crystal	space group	theory	result
intermetallic RhAu5Zn6	Immm	DFT (r2SCAN)	absorptive part of the interband relative permittivity at 3 eV 9.4; absorptive part of the interband relative permittivity at 5 eV 5.5
Ti4C2Se	Cmcm	DFT (r2SCAN)	absorptive part of the interband relative permittivity at 3 eV 11; absorptive part of the interband relative permittivity at 5 eV 9.6
intermetallic NbNiIrGa	I-4m2	DFT (r2SCAN)	absorptive part of the interband relative permittivity at 0.5 eV 15; absorptive part of the interband relative permittivity at 0.75 eV 25; absorptive part of the interband relative permittivity at 1 eV 28; absorptive part of the interband relative permittivity at 1.25 eV 33; absorptive part of the interband relative permittivity at 1.5 eV 36; absorptive part of the interband relative permittivity at 2 eV 31
Ca2Cu2Ge	C2/c	DFT (r2SCAN)	absorptive part of the interband relative permittivity at 0.5 eV 47; absorptive part of the interband relative permittivity at 0.75 eV 46; absorptive part of the interband relative permittivity at 1 eV 42; absorptive part of the interband relative permittivity at 1.25 eV 31; absorptive part of the interband relative permittivity at 1.5 eV 24; absorptive part of the interband relative permittivity at 2 eV 19
Rh2HfSn	I4/mmm	DFT (r2SCAN)	absorptive part of the interband relative permittivity at 0.5 eV 36; absorptive part of the interband relative permittivity at 0.75 eV 15; absorptive part of the interband relative permittivity at 1 eV 11; absorptive part of the interband relative permittivity at 1.25 eV 15; absorptive part of the interband relative permittivity at 1.5 eV 18; absorptive part of the interband relative permittivity at 2 eV 21
intermetallic FePt4	I4/m	DFT (r2SCAN)	absorptive part of the interband relative permittivity at 0.5 eV 89; absorptive part of the interband relative permittivity at 0.75 eV 59; absorptive part of the interband relative permittivity at 1 eV 55; absorptive part of the interband relative permittivity at 1.25 eV 62; absorptive part of the interband relative permittivity at 1.5 eV 52; absorptive part of the interband relative permittivity at 2 eV 33
intermetallic LaAu3In7	R-3c	DFT (r2SCAN)	absorptive part of the interband relative permittivity at 3 eV 16; absorptive part of the interband relative permittivity at 5 eV 3.7
intermetallic MoPd9Ag2	P4/mmm	DFT (r2SCAN)	absorptive part of the interband relative permittivity at 0.5 eV 108; absorptive part of the interband relative permittivity at 0.75 eV 74; absorptive part of the interband relative permittivity at 1 eV 63; absorptive part of the interband relative permittivity at 1.25 eV 46; absorptive part of the interband relative permittivity at 1.5 eV 38; absorptive part of the interband relative permittivity at 2 eV 27
strontium rhodium gold germanide Sr3Rh2Au2Ge4	Immm	DFT (r2SCAN)	absorptive part of the interband relative permittivity at 0.5 eV 32; absorptive part of the interband relative permittivity at 0.75 eV 23; absorptive part of the interband relative permittivity at 1 eV 29; absorptive part of the interband relative permittivity at 1.25 eV 32; absorptive part of the interband relative permittivity at 1.5 eV 22; absorptive part of the interband relative permittivity at 2 eV 14
sodium vanadium selenide NaVSe2	R-3m	DFT (r2SCAN)	absorptive part of the interband relative permittivity at 0.5 eV 6.4; absorptive part of the interband relative permittivity at 0.75 eV 3.7; absorptive part of the interband relative permittivity at 1 eV 3.8; absorptive part of the interband relative permittivity at 1.25 eV 3.5; absorptive part of the interband relative permittivity at 1.5 eV 1.3; absorptive part of the interband relative permittivity at 2 eV 4.0
intermetallic TiVMoIr	F-43m	DFT (r2SCAN)	absorptive part of the interband relative permittivity at 3 eV 26; absorptive part of the interband relative permittivity at 5 eV 15
barium gold gallium germanide BaAuGa2Ge	I-4m2	DFT (r2SCAN)	absorptive part of the interband relative permittivity at 3 eV 14; absorptive part of the interband relative permittivity at 5 eV 6.9
intermetallic CaMg15In4	P4/mmm	DFT (r2SCAN)	absorptive part of the interband relative permittivity at 0.5 eV 165; absorptive part of the interband relative permittivity at 0.75 eV 84; absorptive part of the interband relative permittivity at 1 eV 51; absorptive part of the interband relative permittivity at 1.25 eV 45; absorptive part of the interband relative permittivity at 1.5 eV 36; absorptive part of the interband relative permittivity at 2 eV 15
intermetallic ScPt5Zn4	P4/mmm	DFT (r2SCAN)	absorptive part of the interband relative permittivity at 3 eV 11; absorptive part of the interband relative permittivity at 5 eV 8.1
BaRh2Ga2	I4/mmm	DFT (r2SCAN)	absorptive part of the interband relative permittivity at 3 eV 8.6; absorptive part of the interband relative permittivity at 5 eV 5.2
intermetallic TaNi2Pd	I4/mmm	DFT (r2SCAN)	absorptive part of the interband relative permittivity at 3 eV 33; absorptive part of the interband relative permittivity at 5 eV 9.8